B2 YbCd | DFT (r2SCAN) | CIELAB lightness L* 75 | a* coordinate in CIELAB color space 3 | CIELAB b* (+ yellow, − blue) 0.00 | CIELAB chroma 3
AgZnIn₂ [Amm2] | DFT (r2SCAN) | CIELAB lightness L* 93 | a* coordinate in CIELAB color space 0.00 | CIELAB b* (+ yellow, − blue) 0.00 | CIELAB chroma 1